isolated system of one neutral nitrogen atom and one neutral chlorine atom, lowest electronic state found, head-on collision, by centre-of-mass energy
functional: scalar-relativistic PBE0
remark: not checked against measurements
internuclear separation at closest approach for E = 1 eV: 1.234 Å
internuclear separation at closest approach for E = 3 eV: 1.183 Å
internuclear separation at closest approach for E = 10 eV: 1.074 Å
internuclear separation at closest approach for E = 30 eV: 0.929 Å
internuclear separation at closest approach for E = 100 eV: 0.735 Å
internuclear separation at closest approach for E = 300 eV: 0.519 Å

gaseous Ta(OMe)5, name: pentamethoxotantalum
functional: PBE0-D3(BJ)//ωB97X-D3(BJ)
remark: not checked against measurements
vertical ionization potential: 9.22 eV
adiabatic IE: 8.08 eV

amorphous Ga-Zn oxide (Ga:Zn = 1:5), O atom (neighbours Ga at 1.79 Å (which has 3 O), Zn at 1.93 Å (4 O), Zn at 2.04 Å (4 O); 2.87 Å from the defect) at an O vacancy (charge +1; the missing O was bonded to 1 Ga and 2 Zn; nearest metals Ga at 1.8 Å, Zn at 1.9 Å, Zn at 2.0 Å, Zn at 3.2 Å and Ga at 3.2 Å)
functional: LAK on r²SCAN geometries
remark: a learned potential made the glass; this form is never the stable one in HSE06
Ns↑ − Ns↓ in the atom's PAW sphere: 0.003 electrons
p-projected spin density integrated over the atomic PAW sphere: 0.067 electrons

Pca2₁ Hf0.5Zr0.5O2, (111) film at 0% biaxial strain, one quasi-random Hf16Zr16O64 cell, lowest unconstrained path found for polarization reversal in 32 formula units
functional: DFT-PBEsol
remark: not checked against measurements
switching barrier Eb: 57.2 meV per formula unit